According to PBEsol, the band of the Si-O stretch of OH bonded to Si (mixed with the motion of the slab's own bonds; bend of OH bonded to Si; the higher in wavenumber of 2 such; 2 modes per cell) at the reacting site before the step O-MoCl4* + N2H4 → O-MoCl3(NHNH2)* + HCl (earlier: MoCl5 binds at O-H and loses Cl as HCl) on OH-terminated α-cristobalite SiO2(101) with 4.9 single Si-OH groups per nm² (1.6 nm² cell) (remark: such values missed their lab check in r2SCAN+rVV10) has an intensity-weighted harmonic frequency ΣI_iω_i/ΣI_i of 955 1/cm.